Simulation summary

With r²SCAN+rVV10, we obtain for Rb2TeSe2 [Cmc2_1, no. 36] an energy to give off solid Se of 0.62 eV per Se atom. With r2SCAN, we obtain for Ag2MgSiSe3S [Cm] (remark: the crystal is unstable) an energy to give off solid Se of 0.11 eV per Se atom. Calculations on Cu3AsSe2S2 [C2] with r2SCAN (remark: the crystal is unstable) yield an energy to give off solid Se of -0.33 eV per Se atom.